Simulation summary

We ran r2SCAN-L on In3P2Sb (I4/mmm) (at 1 GPa) and found that its calculated E_g is 0.00 eV.
When yttrium iron carbide (YFeC2) (P4/nmm) (on the lattice of LuFeC2) is calculated with HSE, the magnetization M is 0.37 Bohr magnetons per atom.
When Xe (Im-3m) (at 1.5 GPa) is calculated with HSE06+D3, the a-axis lattice constant is 4.705 Å, the density ρ is 4.187 g/cm3, the mean distance to the closest neighbouring atom is 4.074 Å, the smallest first-neighbour distance of xenon is 4.074 Å, the maximum distance from Xe to its first-shell neighbors is 4.074 Å and the (V − V_0)/V_0 is -28.71 %. In experiments on Xe (fcc, Fm-3m) at ambient pressure, the density is 3.78 g/cm³ (4 K).
When Bi3SbV4O16 (P2) (-0.8% biaxial strain in the (100) plane) is calculated with PET-OMat-S (machine-learned potential), the atomic volume is 13.7 Å3/atom.
We ran PBEsol+D3 on potassium beryllium arsenide (KBe4As3) (P4/mmm) and found that its atomic volume is 16.6 Å3/atom.
We ran GGA-PBEsol on cesium sodium hafnium sulfide (Cs2Na2HfS4) (C222) and found that its E_form is -1.35 eV atom⁻¹.
We ran BLYP on NiIrPt (Imma) (at 4.5 GPa) and found that its mean density of states in a window of roughly ±0.2 eV centred on E_F is 1.499 states/eV per atom.
We ran r²SCAN on praseodymium nickel silicide (PrNiSi) (P4/nmm) and found that its E_form is -0.80 eV atom⁻¹.
We ran PET-OMat-S (machine-learned potential) on intermetallic WMnPd4 (P4/mmm) (remark: not the ground state) and found that its bulk modulus B is 116 GPa.
When CrIr7 (Fm-3m) (-1.5% biaxial strain in the (111) plane) is calculated with DFT-LDA, the magnetization M is 0.09 Bohr magnetons per atom.
We ran TM on PtPd5As (P4/mmm) (+1.5% biaxial strain in the (001) plane) and found that its atomic volume is 15.6 Å3/atom.
When FeSeO (P2_1/c) (at 15 GPa) is calculated with HSE, the calculated smallest direct gap is 2.973 eV.
We ran rVV10 on Ga2S3 (Cm) and found that its electron band mass is 0.29 mₑ.
When Ag8Ga (I4/mmm) is calculated with GGA-PBEsol, the E_form is -0.02 eV atom⁻¹.
When Ca6SO2Cl6 (P-31m) is calculated with HSE06+D3(BJ), the C13 is 15.56 GPa, the C33 is 40.34 GPa, the C44 is 10.48 GPa and the Poisson's ratio (Hill) is 0.284.
When intermetallic CoPtMn2 (I-4m2) is calculated with r²SCAN, the E_form is -0.26 eV atom⁻¹.